First-principles data

At the DFT-r2SCAN level, the In-Ni pair (In on Ag's site and Ni on Ag's site) in Ag (metallic silver) in Fm-3m (cell with 108 lattice sites, actual separation 2.76 Å, nominal site separation 2.90 Å, 4 mutual host neighbours) shows a magnetic moment of In of 0.00 μB and a magnetic moment of Ni of 0.00 μB.
At the DFT-r2SCAN level, In on Ti's site at the top of the slip by 1/3[-12-10] on (10-10) in Ti (titanium) in P63/mmc (remark: this method probably overstates the magnetism) shows a magnetic moment of In (on the site nearest the fault plane) of 0.02 μB and a magnetic moment of In (far from the fault) of 0.00 μB.